Formula & Case & Theory & Minimum O(molecule)–Mo(surface) distance [Å] & Minimum adsorbate–surface Mo–Mo distance [Å] & Vertical position of the precursor's Mo atom relative to the topmost non-hydrogen atom of the unperturbed layer, positive above [Å] & net Bader charge of the adsorbed molecule [e] \\
\hline
bare Mo(110) & MoO2Cl2 adsorbed on a full inhibitor layer of phenol (bound by phenol → C6H5O* + ½ H2; 2.6 per nm²), less one molecule per cell,, 1.54 nm² cell & r²SCAN+rVV10 & 1.96 & 2.57 & -0.2 & -1.92 \\